Simulation summary

In experiments on SnS2 (CdI2 type, P-3m1), the smallest direct gap is 2.88 eV (single crystal, forbidden direct transitions, optical absorption). Within r²SCAN+rVV10, SnS2 (No. 72) is found to have a computed minimum direct energy gap of 2.39 eV.
Within HSE06, Cd2Cl3 (No. 12) is found to have a computed minimum direct energy gap of 3.82 eV.
Measurements on RuSbTe (P21/c) find a band gap of 0.5 eV and a band gap of 0.5 eV (thermal gap, from data above 500 K, resistivity vs temperature). Within HSE06, arsenopyrite-type RuSbTe (No. 14) is found to have a computed minimum direct energy gap of 1.27 eV and a computed band gap with SOC of 1.09 eV.
Within r2SCAN, SrS4 (C2) is found to have a computed minimum direct energy gap of 1.18 eV.
Sr2GaTaO6 (No. 87) was studied in HSE06, where its computed minimum direct energy gap equals 5.69 eV and its computed band gap with SOC equals 5.59 eV.
Within HSE06, Bi2GaReO8 (Pm) is found to have a computed minimum direct energy gap of 3.86 eV.
CeHg3Se2F6 (No. 150) was studied in HSE06, where its computed minimum direct energy gap equals 1.75 eV.
gamma-CaSO4 (No. 180) was studied in HSE06, where its computed minimum direct energy gap equals 7.60 eV.
Within HSE06, Li6BeO4 (No. 50) is found to have a computed minimum direct energy gap of 7.20 eV.
K2TiO3 (Cmcm) was studied in HSE06, where its computed minimum direct energy gap equals 5.19 eV.
RbHTe (No. 160) was studied in PBEsol, where its computed minimum direct energy gap equals 2.35 eV.
Within HSE06, Ta2O3BrCl3 (No. 8) is found to have a computed minimum direct energy gap of 3.26 eV.
Within HSE06, KAgY2S4 (No. 166) is found to have a computed minimum direct energy gap of 3.47 eV.
Within HSE06, RbAgCrO4 (No. 164) is found to have a computed minimum direct energy gap of 3.57 eV.
Within HSE06, Ac2GeCl2 (No. 164) is found to have a computed minimum direct energy gap of 1.12 eV.
(NH4)2NaAlF6 (Fm-3m) was studied in HSE06, where its computed minimum direct energy gap equals 9.07 eV.
Within HSE06, HfOF2 (No. 166) is found to have a computed minimum direct energy gap of 4.90 eV.
In2P2S6 (No. 146) was studied in HSE06, where its computed minimum direct energy gap equals 1.67 eV.
As measured, RbF (rock salt, Fm-3m) has a band gap of 10.3 eV (mostly low-temperature values). Within r²SCAN+rVV10, B2 RbF is found to have a computed minimum direct energy gap of 7.40 eV.
Within HSE06, CsK2Ag3As2 (No. 166) is found to have a computed minimum direct energy gap of 1.55 eV.
Measurements on CuCl (F-43m) find a band gap of 3.3 eV. Within r²SCAN+rVV10, CuCl (No. 82) is found to have a computed minimum direct energy gap of 1.49 eV.
AlGeTe (No. 166) was studied in HSE06, where its computed minimum direct energy gap equals 1.25 eV.
CaBe2(PO4)2 (No. 14) was studied in HSE06, where its computed minimum direct energy gap equals 7.87 eV.
Si3OCl4 (No. 11) was studied in HSE06, where its computed minimum direct energy gap equals 2.13 eV.